crystal & space group & case & method & remark & result & expt. \\
\hline
Fe12Mn3Ni & Pm-3m & - & r2SCAN meta-GGA & - & electronic density of states near the Fermi level (within about 0.4 eV) 0.721 states/eV per atom; DOS spin polarization near E_F -59.48 %; largest atomic spin magnetic moment 3.493 Bohr magnetons & - \\
tetragonal WTiO4 & I4_1md, No. 109 & +2.4% biaxial strain in the (001) plane & WC & doubtful: the average over energy may be far from the value at the Fermi level itself, and can even change the other way & electronic density of states near the Fermi level (within about 0.4 eV) 0.490 states/eV per atom & - \\
monoclinic WNi3 & P2_1/m, No. 11 & - & OFR2 & - & electronic density of states near the Fermi level (within about 0.4 eV) 0.690 states/eV per atom & - \\
tetragonal MnGaGe & P4/nmm, No. 129 & spins ferromagnetic & DFT (PBEsol) & - & electronic density of states near the Fermi level (within about 0.4 eV) 0.582 states/eV per atom; DOS spin polarization near E_F -41.61 %; largest atomic spin magnetic moment 1.704 Bohr magnetons & MnGaGe (Cu2Sb type, P4/nmm): ordered moment = 1.66 μB (for Mn, M(I) site) \\
rhombohedral VTi5ZrN7 & R3m, No. 160 & - & DFT (PBEsol) & - & electronic density of states near the Fermi level (within about 0.4 eV) 0.453 states/eV per atom & - \\
orthorhombic Hf2ZrNi4Si4 & Immm, No. 71 & -1% uniaxial strain along [001] & r2SCAN meta-GGA & - & electronic density of states near the Fermi level (within about 0.4 eV) 0.336 states/eV per atom; strain energy 1.369 meV/atom; uniaxial stress (tension positive) -3.386 GPa & - \\
Ta6HfRu & Pmmm & - & DFT (PBEsol) & - & electronic density of states near the Fermi level (within about 0.4 eV) 1.016 states/eV per atom; energy relative to the I4/mmm ordering -16.09 meV/atom & - \\
tetragonal Ti2TaMo5 & P4_2/mmc, No. 131 & - & DFT-LDA & - & electronic density of states near the Fermi level (within about 0.4 eV) 1.051 states/eV per atom & - \\
Ta2TiSiC4 & P3m1 & P3m1 order with 30% unlike pairs & r2SCAN meta-GGA & - & electronic density of states near the Fermi level (within about 0.4 eV) 0.333 states/eV per atom; energy per atom referenced to the P3m1-ordered phase with 40% unlike pairs -10.51 meV/atom & - \\
orthorhombic PdAgCuS4 & Imma, No. 74 & at 1.5 GPa & WC & doubtful: the average over energy may be far from the value at the Fermi level itself, and can even change the other way & electronic density of states near the Fermi level (within about 0.4 eV) 0.490 states/eV per atom & - \\
monoclinic Hf5CrN6 & C2/m, No. 12 & - & HSE06 hybrid DFT & not the ground state & electronic density of states near the Fermi level (within about 0.4 eV) 0.222 states/eV per atom; DOS spin polarization near E_F -5.54 %; largest atomic spin magnetic moment 2.498 Bohr magnetons & - \\
ZrTaV4 & Pmma & - & HSE06 hybrid DFT & - & electronic density of states near the Fermi level (within about 0.4 eV) 1.187 states/eV per atom & - \\
orthorhombic RuCo3Si8 & Cmmm, No. 65 & at 12 GPa & DFT (PBEsol) & - & electronic density of states near the Fermi level (within about 0.4 eV) 0.378 states/eV per atom & - \\
G-phase MnAl12 & - & at 5 GPa & DFT (PBEsol) & - & electronic density of states near the Fermi level (within about 0.4 eV) 0.276 states/eV per atom & - \\
tetragonal Nb4MoGa & P4/mcc, No. 124 & on the lattice of Hf4MoGa & r2SCAN+rVV10 & - & electronic density of states near the Fermi level (within about 0.4 eV) 1.115 states/eV per atom & - \\
monoclinic Pd8Sn2Bi & C2/m, No. 12 & -1.6% uniaxial strain along [100] & r2SCAN meta-GGA & - & electronic density of states near the Fermi level (within about 0.4 eV) 0.426 states/eV per atom; strain energy 1.153 meV/atom; uniaxial stress (tension positive) -1.219 GPa & - \\